crystal & case & functional & remark & result \\
\hline
hydroxylated HfO2(001) of the monoclinic phase, with 7.6 bridging OH groups per nm² & reaction O-H* + (O)2SiCl2* → (O)3SiCl* + HCl (later ligand exchange; following O-H* + SiCl4 → O-SiCl3* + HCl and then O-H* + O-SiCl3* → (O)2SiCl2* + HCl; the grafted Si is bonded to three O of the surface), 1.06 nm² cell & r2SCAN+rVV10 & the saddle covers only part of the step; the saddle may be that of another motion; charges from the smooth valence density & AIM charge of the reacting Hf atom in the transition structure 2.61 e; AIM charge of the reacting O atom in the transition structure -1.23 e; AIM charge of the reacting H atom in the transition structure 0.48 e; AIM charge of the reacting Si atom in the transition structure 3.14 e; AIM charge of the reacting Cl atom in the transition structure -0.59 e \\
HfF4(100) surface & ligand transfer F* + AlH(CH3)2 → H* + AlF(CH3)2, which hands H to a top Hf atom (originally bonded to 6 F), 1.52 nm² cell & r2SCAN+rVV10 & - & atomic charge of the reacting Hf atom at the transition state from Bader analysis 2.80 e; atomic charge of the reacting F atom at the transition state from Bader analysis -0.86 e; atomic charge of the reacting Al atom at the transition state from Bader analysis 2.40 e; atomic charge of the reacting H atom at the transition state from Bader analysis -0.55 e \\